interstitial chlorine in amorphous indium gallium oxide (In:Ga = 1:2) (mean over sites) was studied in HSE06 (relaxed in HSE06) (remark: a learned potential made the glass; not checked against measurements; a lower hop is often missed; one hop doesn't show how mobile it is), where its lowest single-jump migration energy of Cl (charge -1) equals 1.46 eV.
Within HISS, H_i defect in amorphous In-Si-Zn oxide, cation ratio In:Si:Zn = 3:1:2 (mean over sites) (remark: a learned potential made the glass; not checked against measurements) is found to have a lowest one-hop O–O proton transfer barrier, q = +1 of 0.77 eV.
interstitial Cl in amorphous In-Zn oxide (In:Zn = 1:5) (mean over sites) was studied in HSE06 (remark: a learned potential made the glass; not checked against measurements; a lower hop is often missed; one hop doesn't show how mobile it is), where its lowest single-jump migration energy of Cl (charge -1) equals 1.42 eV.
interstitial oxygen in amorphous indium zinc oxide (In:Zn = 1:1) (mean over sites) was studied in r²SCAN (remark: a learned potential made the glass; not checked against measurements; it may sooner change its charge at most sites; a lower hop is often missed; the sites that gave a value needn't be typical), where its lowest single-hop barrier (charge -2, the spare oxide ion moves on) equals 0.74 eV.
Within HISS, interstitial chlorine in amorphous indium zinc oxide (In:Zn = 1:3) (mean over sites) (remark: a learned potential made the glass; not checked against measurements; a lower hop is often missed; one hop doesn't show how mobile it is) is found to have a lowest single-jump migration energy of Cl (charge -1) of 1.34 eV.
H interstitial in amorphous InGaZnO4 (cooling rate 270 K/ps) (mean over 7 sites with 2 In + 1 Zn around the hydroxyl's O) was studied in HSE06 (remark: a learned potential made the glass; not checked against measurements), where its lowest one-hop O–O proton transfer barrier, q = +1 equals 0.72 eV.
Within HSE06 (relaxed in HSE06), F_i defect in amorphous In-Ga-Zn oxide, cation ratio In:Ga:Zn = 3:1:2 (mean over sites) (remark: a learned potential made the glass; not checked against measurements; a lower hop is often missed; one hop doesn't show how mobile it is) is found to have a lowest single-jump migration energy of F (charge -1) of 1.03 eV.
Within DD-PBE0, Cl on O's site in amorphous Ga-Zn oxide (Ga:Zn = 1:1) (mean over sites) (remark: a learned potential made the glass; not checked against measurements; a lower hop is often missed; one hop doesn't show how mobile it is) is found to have a lowest single-jump migration energy of Cl (charge +1) of 1.64 eV.